First-principles data

substitutional As at a site 3.7 Å below the Cu(110) surface by BEEF-vdW on rescaled rev-vdW-DF2 geometries (remark: the same calculation in rev-vdW-DF2 missed its lab check on pure metals) -> substitutional incorporation energy (As source: gaseous AsH3 minus 3/2 H2, Cu sink: crystalline Cu) -0.40 eV
conversion of [ZrF(OH)3(H2O)2] to [ZrF2(OH)2(H2O)2] in water with uptake of HF and release of H2O by ωB97M-V/SMD//B3LYP-D4 with 12 explicit outer waters (remark: not checked against measurements, and ωB97M-V/SMD's mean absolute error on binding constants is 1.8 log units) -> log10(Keq) at T = 25 °C 9.2, ΔrG° at 25 °C -52.4 kJ/mol
clean Si0.75Ge0.25(001)-(2×1) at the in-plane lattice constant of Si (−1.0% strain), reaction PH3(g) → PH2* + H* (dissociative adsorption) at the two atoms of one dimer (bare Si and bare Si), periodic surface cell, 2.36 nm² by RPBE//r2SCAN+rVV10 (remark: r2SCAN+rVV10 missed its lab check on barriers; one random arrangement of the alloy) -> transition-state energy relative to the adsorbed state 0.81 eV, apparent activation energy (TS relative to the separated reactants) 0.05 eV, activation energy for the back reaction 1.72 eV
Ru(0001)-p(2×2)-O (θ = 1/4, hcp sites), surface Ru atom (bonded to O and 9 Ru, and to 2 C and W of the adsorbate; 0.9 Å below the adsorbate-free surface's top heavy atom; one of 3 alike) beside intact adsorbed W(CO)6, surface coverage 0.99 nm⁻² by RPBE ΔSCF on r2SCAN+rVV10 geometries (remark: its lab check passed, but had no case like this; at best metastable, as a reacted form is lower) -> Ru 3d5/2 core-electron binding energy (CEBE) from EF on a scale anchored to one measured line 280.17 eV, ΔBE(Ru 3d5/2) vs. the substrate peak 0.17 eV
the reaction CCCCC* → CCCC* + C* on Rh(211) by harmonic transition-state theory on r2SCAN+rVV10//rev-vdW-DF2 (remark: the same calculation in rev-vdW-DF2 missed its lab check on barriers; the slab's lower magnetic state isn't used) -> log10 of the rate constant of the forward reaction in s⁻¹ at 200 °C 0.8, log10 of the rate constant of the forward reaction in s⁻¹ at 300 °C 3.0, log10 of the rate constant of the forward reaction in s⁻¹ at 400 °C 4.6, log₁₀(k_−1/s⁻¹), reverse step, per site with θ = 1 for each reacting adsorbate, T = 300 °C -7.3
the reaction 5 Al3Sc(s) + Al(CH3CH(CH2)CH3)3(g) → 4 Al4C3(s) + 5 ScH2(s) + 17/2 H2(g) by rev-vdW-DF2 (remark: this method missed its lab check, putting depositions too far uphill) -> electronic energy change of the reaction, ΔE -2.20 eV, ΔG at 200 °C with each gas at 1 bar -8.11 eV, ΔG at 300 °C with each gas at 1 bar -8.73 eV, ΔG at 400 °C with each gas at 1 bar -9.39 eV
isolated system of one neutral nitrogen atom and one neutral titanium atom, lowest electronic state found, head-on collision, vs. center-of-mass energy by scalar-relativistic LDA (remark: not checked against measurements) -> classical turning point at 1 eV 1.146 angstrom, classical turning point at 3 eV 1.113 angstrom, classical turning point at 10 eV 1.029 angstrom, classical turning point at 30 eV 0.897 angstrom, classical turning point at 100 eV 0.717 angstrom, classical turning point at 300 eV 0.540 angstrom
amorphous SiO2 after drying, with 1.4 free OH/nm² and exposed, strained Si centers, intact adsorbed SiMe3(OMe), surface coverage 0.69 nm⁻² by r2SCAN on r2SCAN+rVV10 geometries (remark: one small patch, and a learned potential made the glass; the surface is metastable, as it has a lower form) -> ΔE_vac (adsorbate-covered minus adsorbate-free surface) -1.22 eV
reaction Ir(EtCp)* + O* → Ir(cyclo[C(CHCH3)CHCHCHCH])* + OH* on Ir(211) by harmonic transition-state theory on optB88-vdW//rev-vdW-DF2 (remark: the same calculation in rev-vdW-DF2 missed its lab check on barriers) -> 200 °C forward rate constant per site at unit coverages, log10(k/s⁻¹) 1.9, 300 °C forward rate constant per site at unit coverages, log10(k/s⁻¹) 4.0, 400 °C forward rate constant per site at unit coverages, log10(k/s⁻¹) 5.4, log₁₀(k_−1/s⁻¹), reverse step, per site with θ = 1 for each reacting adsorbate, T = 300 °C -0.2
gaseous ZnH(NiPr2), name: (diisopropylamido)hydridozinc by binary-encounter-Bethe (BEB) theory on Hartree-Fock orbitals with an ωB97M-V threshold (remark: not checked against measurements) -> ⟨σ_ion v⟩ for Maxwellian electrons at kT_e = 2 eV 7.1e-16 m³/s, ⟨σ_ion v⟩ for Maxwellian electrons at kT_e = 3 eV 4.6e-15 m³/s, ⟨σ_ion v⟩ for Maxwellian electrons at kT_e = 5 eV 2.7e-14 m³/s, ⟨σ_ion v⟩ for Maxwellian electrons at kT_e = 10 eV 1.4e-13 m³/s
loss of Br⁻ from CBrI3 on gas-phase electron attachment to leave neutral CI3 by PBE0-D3(BJ)//ωB97X-D3(BJ) (remark: not checked against measurements) -> thermochemical threshold Eth(0 K) -1.17 eV
initially bare Pt(111), after adsorbing 7.5 Br per nm², reaction Br(g) → Br(surface), 0.80 nm² cell by rev-vdW-DF2//r2SCAN+rVV10 (remark: r2SCAN+rVV10 missed its lab check; a rebuilt layer, which a real surface needn't reach; r2SCAN+rVV10's magnetism here may be an artefact) -> mean reaction energy between zero coverage and this coverage -2.48 eV
gaseous SiH2Br2, name: dibromosilane by r2SCAN-D4//ωB97X-D3(BJ) (remark: not checked against measurements) -> electron affinity (adiabatic) 0.89 eV, vertical electron detachment energy of the anion 2.68 eV
wurtzite zinc(II) oxide (space group No. 186), Mn at the Zn position (MnZn), total magnetic moment 4 μB for q = +1 and 5 μB for q = 0 by HISS + one-dimensional multiphonon theory with HSE06 coupling (remark: from an extrapolated curve; such values missed their lab check badly, and real capture can be far faster) -> direct multiphonon hole capture cross-section at 300 K, charge state 0 6.6e-15 cm²
O-deficient t-Hf0.5Zr0.5O2 (P42/nmc) with 1.56% of O sites vacant and uncompensated, lattice-matched to the polar phase's (111) plane under +2% biaxial strain, own minimum-energy orientation, cation disorder from a single Hf16Zr16O63 SQS by DFT-LDA (remark: not checked against measurements; the tetragonal cell is distorted, and is tetragonal only on average) -> shortest pseudocubic lattice parameter 5.049 angstrom, bpc (apc ≤ bpc ≤ cpc) 5.051 angstrom, longest edge of the pseudocubic cell 5.163 angstrom
wurtzite InN (space group P63mc), Al on In's site, neutral by r2SCAN + T-matrix (remark: not checked against measurements) -> ν_res for phonon scattering 5.0 THz
clean Ge(001)-(2×1) surface, band of the rock of SiH2 bonded to Ge and Si (mixed with the rock of SiH3 bonded to Si; one mode per cell) at the reacting site after the step Si2H6(g) → Si2H5* + H* (at neighbouring atoms of two dimers in one row (bare Ge and bare Ge)), supercell cross-section 2.6 nm² by DFT (PBEsol) (remark: not checked against measurements; the product may have lower forms) -> IIR per cell (E ⊥ surface) 0.1 km/mol
gas-phase dissociation (SiMe2OMe)2O → CH3OSi(CH3)OSi(CH3)2OCH3 + CH3, parent molecule: 1,3-dimethoxytetramethyldisiloxane by PBE0-D3(BJ)//ωB97X-D3(BJ) (remark: not checked against measurements) -> ΔE_diss(0 K) 3.91 eV
gaseous SeMeBr⁻, doublet, anion of: bromo(methyl)selenium by ωB97X-D3(BJ) -> ZPE 1.017 eV, lowest normal-mode frequency (harmonic) 99 cm^-1, largest harmonic wavenumber 3168 cm^-1
3C-SiC (space group F-43m) doped with 1.8×10²¹ cm⁻³ Ge occupying 3.7% of the C sites, periodic dopants in charge state q = 0, undoped lattice parameters from r2SCAN, w/o SOC by TASK on r2SCAN geometries (remark: not checked against measurements; the valence band edge is ill-defined) -> shift caused by doping in the lowest of the levels split from the top of the valence band -0.312 eV, spectral weight (SW) of the lowest of the levels split from the top of the valence band 61 %, valence band edge shift due to doping (second split component from the bottom) 0.851 eV, spectral weight of the second-lowest sublevel of the split valence band edge 35 %
the gas-phase dissociative electron attachment e⁻ + InMe3(thf) → InMe2(thf) + CH3⁻, thf: tetrahydrofuran by PBE0-D3(BJ)//ωB97X-D3(BJ) (remark: not checked against measurements) -> thermochemical threshold Eth(0 K) 2.80 eV
(110)-oriented W with a (2×1) superstructure of O in threefold hollows (one O per two surface W atoms), reaction HfCp(NMe2)3 → C11H22HfN3* + H* (by C-H scission, on the surface's metal atoms; HfCp(NMe2)3 = (cyclopentadienyl)tris(dimethylamido)hafnium), simulation cell cross-section 1.13 nm² by RPBE//r2SCAN+rVV10 (remark: not checked against measurements) -> energy change of reaction from isolated reactants to adsorbed products 2.56 eV
C2H2 precursor or reactant on a fluorinated α-Al2O3(0001) surface with 15.3 bridging fluorine atoms per nm², molecular adsorption, coverage 0.73 nm⁻² by r2SCAN+rVV10 -> deformation energy of the surface 0.00 eV, ΔE_def of the adsorbate 0.00 eV, interaction energy (E_int) of the distorted fragments, adsorbate and surface -0.15 eV, E_ads,nl (nonlocal dispersion part of the adsorption energy) -0.10 eV, change in zero-point vibrational energy on adsorption 0.01 eV, highest adsorbate harmonic frequency 3511 cm^-1
In in place of one Si atom in the top plane of the Si-terminated TaSi2(10-12) surface by rev-vdW-DF2 (remark: this method missed its lab check on pure metals) -> substitutional incorporation energy (In source: gaseous InH3 minus 3/2 H2, Si sink: crystalline Si) -1.63 eV, impurity segregation energy, E(this site) − E(same site type 4.2 Å deep) -1.49 eV